{"formula": "zincblende MgSe", "sg": "F-43m", "case": "Cl replacing Se (ClSe), 1 in 27", "xc": "DFT-HSE06", "calculated largest gap near EF [eV]": 3.443, "calculated HOMO-LUMO gap [eV]": 0.000, "experiment": "undoped MgSe (zinc blende, F-43m): band gap 4.05 eV (300 K)"}